Simulation summary

Calculations on Ti3Nb2Sb in P-3c1 with DFT (r2SCAN) yield a net spin moment of 0.21 Bohr magnetons per atom.

Calculations on trigonal InRuO3 in P31c with DFT (r2SCAN) yield a net spin moment of 0.00 Bohr magnetons per atom.

With r2SCAN+rVV10, we obtain for monoclinic RuV2O7 in C2/c a net spin moment of 0.00 Bohr magnetons per atom.

With r2SCAN+U, we obtain for orthorhombic Li2NiMn2AlO8 in P2_12_12_1 a net spin moment of 0.00 Bohr magnetons per atom.

With DFT (r2SCAN), we obtain for trigonal AlSi6 in P-3m1 a net spin moment of 0.00 Bohr magnetons per atom.

Calculations on monoclinic Mg3B6C8 in C2/c with DFT (r2SCAN) yield a net spin moment of 0.00 Bohr magnetons per atom.

Calculations on triclinic Hf4PtSi5 in P-1 with DFT (r2SCAN) yield a net spin moment of 0.00 Bohr magnetons per atom.

Calculations on TiSn3O5 in P2/c with r2SCAN+rVV10 yield a net spin moment of 0.00 Bohr magnetons per atom.

With DFT (r2SCAN), we obtain for RhPd2 in Immm a net spin moment of 0.79 Bohr magnetons per atom.

Calculations on MgFe4P2 in Pnnm with DFT (r2SCAN) yield a net spin moment of 0.00 Bohr magnetons per atom.

Calculations on rhombohedral Fe2AlVO6 in R3 with r2SCAN+U yield a net spin moment of 0.20 Bohr magnetons per atom.

Calculations on tetragonal Ca2Lu3Co5C5 in P4_2 with DFT (r2SCAN) yield a net spin moment of 0.00 Bohr magnetons per atom.

With DFT (r2SCAN), we obtain for CsK6NaGe4Si4 in Pbca a net spin moment of 0.00 Bohr magnetons per atom.

Calculations on cubic Mg3IrO6 in Ia-3 with hybrid DFT (HSE06) yield a net spin moment of 0.00 Bohr magnetons per atom.

With DFT (r2SCAN), we obtain for AlTi3N5 in Pbam a net spin moment of 0.00 Bohr magnetons per atom.

Calculations on hexagonal Mg2HgO3 in P6_3/mmc with r2SCAN+rVV10 yield a net spin moment of 0.00 Bohr magnetons per atom.